Ag_Al in α-alumina (R-3c, rhombohedral) (charge +1, spin 1/2, about C1 symmetry, nucleus: O with 3 Al at 1.85 to 1.99 Å and 1 Ag at 2.12 Å, 2.12 Å from the atom with the most spin) was studied in DFT-HSE06, where its a_iso(¹⁷O) equals -55.6 MHz, its ¹⁷O anisotropic hfi parameter (A∥ − a)/2 equals -41.6 MHz, its integrated spin magnetization in the atom's Voronoi volume equals 0.238 electrons, its s-projected spin magnetization within the atom's PAW sphere equals 0.008 electrons and its site-projected net spin of p character (PAW sphere) equals 0.211 electrons.
The Nb_Hf-S_O complex in monoclinic hafnium oxide (P21/c, monoclinic) (charge 0, spin 1/2, on the O site with 3 Hf at a mean 2.08 Å, about C1 symmetry, nucleus: O with 2 Hf at 2.07 to 2.08 Å and 1 Nb at 2.09 Å, 2.09 Å from the atom with the most spin) was studied in r²SCAN on HSE06 geometries (remark: in a test radical the isotropic part was over 25% off the all-electron value), where its a_iso(¹⁷O) equals -1.66 MHz and its ¹⁷O anisotropic hfi parameter (A∥ − a)/2 equals -3.95 MHz.
Within PBEsol on HSE06 geometries, the Nb_Zr-O_i complex in m-zirconia (charge 0, spin 1/2, about C1 symmetry, nucleus: O with 1 O at 2.03 Å and 3 Zr at 2.10 to 2.21 Å, 2.03 Å from the atom with the most spin) (remark: this charge is never the stable one) is found to have an a_iso(¹⁷O) of -33.6 MHz, a ¹⁷O anisotropic hfi parameter (A∥ − a)/2 of -63.0 MHz, a quadrupolar coupling constant χ of oxygen-17 of -4.06 MHz and an integrated spin magnetization in the atom's Voronoi volume of 0.393 electrons.
The Sc_Mg-v_Mg complex in B1 magnesium oxide (charge +2, spin 3/2, about C2v symmetry, nucleus: O with 5 Mg at 2.13 to 2.23 Å, with the most spin, mean of 2 alike) was studied in DFT-HSE06, where its a_iso(¹⁷O) equals -15.0 MHz, its ¹⁷O anisotropic hfi parameter (A∥ − a)/2 equals -37.2 MHz, its quadrupolar coupling constant χ of oxygen-17 equals -14.0 MHz, its η equals 0.01, its integrated spin magnetization in the atom's Voronoi volume equals 0.753 electrons and its s-projected spin magnetization within the atom's PAW sphere equals 0.011 electrons.